Simulation summary

the reaction N2O* → N2* + O* on Ir(111) precovered with 7.8 Cl per nm², 1.03 nm² cell
functional: optB88-vdW//rev-vdW-DF2
remark: not checked against measurements; the layer rearranges into a higher form than its reference, and a lower one may exist; the search may have missed a lower arrangement of the layer
reaction energy with each species adsorbed separately: -1.48 eV